{"compound": "Mn2ZnC", "space_group": "R3m", "method": "DFT-PBEsol", "frequency of the lowest Γ-point optical mode (negative values denote imaginary frequencies) [1/cm]": 112.9}